Computed values

H-transfer step from adsorbed Ru(CH2CHCH2)2 to the Ru(0001) surface, Ru(CH2CHCH2)2* → Ru(CH2CHCH2)(CH2CCH2)* + H* | RPBE//rev-vdW-DF2 (remark: the barrier may be far too high, as the path may not begin at the reactant's lowest pose) | activation barrier relative to the adsorbed reactant 0.46 eV